When a Zn atom (bonded to 4 O; 3.96 Å from the defect) at interstitial H (charge +1; as a hydroxyl; nearest metals Ga at 2.5 Å, Zn at 2.5 Å, Ga at 2.7 Å, Ga at 3.4 Å and In at 3.4 Å) in melt-quenched amorphous InGaZnO4 (quench rate 270 K/ps) is calculated with r²SCAN (remark: not checked against measurements; a learned potential made the glass; without the cell's charged background, about 0.2 eV higher per unit of positive charge; with the core hole its sign may differ), the Zn 1s XPS binding energy shift (initial-state approximation) referenced to the mean of all Zn sites in the defect-free film is -0.68 eV and the Zn 1s BE shift (initial state only, same atom, defective minus pristine) is 0.04 eV.